{"formula": "pristine Ru(0001)", "case": "tricarbonyl(trimethylenemethane)ruthenium adsorbed on a full inhibitor layer of butylamine (bound by BuNH2 → C4H10N* + ½ H2; 2.5 per nm²), less one molecule per cell,, 1.57 nm² of surface per supercell", "xc": "r2SCAN+rVV10", "nearest-neighbor distance from the molecule's C to surface Ru [Å]": 1.99, "Ru height of the precursor above the pristine layer's top heavy atom [Å]": -2.0, "sum of the Bader net atomic charges over the adsorbed molecule [e]": -1.67}